ZrSnGeSiO₈ in #6 | MACE-MPA-0 (machine-learned potential) | ΔEf -2.4 eV atom⁻¹
NbSn2 in Fddd | PBEsol | ΔEf -0.2 eV atom⁻¹
Sc₄AsS₃ in #139 | r²SCAN+D3(BJ)-ATM | ΔEf -2.1 eV atom⁻¹
Mg2La2BiSbO in Cmcm | TM (remark: doubtful: it includes the strain energy of another functional's geometry) | ΔEf -1.4 eV atom⁻¹
MoCoP in #62 | LDA (remark: doubtful: it includes the strain energy of another functional's geometry) | ΔEf -0.7 eV atom⁻¹
AuHS in #39, atomically thin sheet, 1L | PET-OMAD-S (machine-learned potential) (remark: doubtful: it includes the strain energy of another functional's geometry) | ΔEf -0.1 eV atom⁻¹
Ag4Cu5 in P-1 | r²SCAN+rVV10 | ΔEf 0.1 eV atom⁻¹
Zr₂In in #194 | vdW-DF3-opt1 | ΔEf -0.3 eV atom⁻¹
Cu3Au-type Pt₃In | PET-MAD-S 1.6 (machine-learned potential) | ΔEf -0.4 eV atom⁻¹
Y₃Sc₃RhSi₂ in #189 | HSE06 (remark: doubtful: it includes the strain energy of another functional's geometry) | ΔEf -0.8 eV atom⁻¹
Al₂GaS₃ in #12 | r²SCAN+D3(BJ) | ΔEf -1.0 eV atom⁻¹
In2Sn2O7 in C2/m | MACE-MPA-0 (machine-learned potential) | ΔEf -1.7 eV atom⁻¹
Li₄SO₃H₄ in #6 | PBEsol | ΔEf -1.4 eV atom⁻¹
Pt₈Zn₄Si₃Ge in #8 | r2SCAN | ΔEf -0.6 eV atom⁻¹
Sc6GaN7 in I4/mmm | r²SCAN+rVV10 | ΔEf -2.0 eV atom⁻¹
Mg4IrCu in P4/mmm | vdW-DF (remark: doubtful: it includes the strain energy of another functional's geometry) | ΔEf -0.2 eV atom⁻¹
Al₇P₄Sb₃ in #146 | revTPSS | ΔEf -0.3 eV atom⁻¹
AgAuIn₂Te₈ in #2 | r²SCAN+SOC (remark: doubtful: it includes the strain energy of another functional's geometry) | ΔEf -0.1 eV atom⁻¹
ScSbSe₂Te in #8, atomically thin sheet, 1L | LDA (remark: doubtful: it includes the strain energy of another functional's geometry) | ΔEf -0.9 eV atom⁻¹
Pd₃Ni₃AgAu₂In₆ in #146 | HSE06 | ΔEf -0.3 eV atom⁻¹
K₂Sn₃Te₅ in #12 | PBEsol | ΔEf -0.5 eV atom⁻¹
Co2NiCu2 in I4mm | vdW-DF-cx (remark: doubtful: it includes the strain energy of another functional's geometry) | ΔEf 0.1 eV atom⁻¹
SrAg₂GeS₄ in #31 | r²SCAN+rVV10 (remark: doubtful: it relaxed to a cell whose proportions differ from the given one's by over 8%) | ΔEf -0.9 eV atom⁻¹
SrRh2Sn2 in P4/nmm | optPBE-vdW (remark: doubtful: it includes the strain energy of another functional's geometry) | ΔEf -0.6 eV atom⁻¹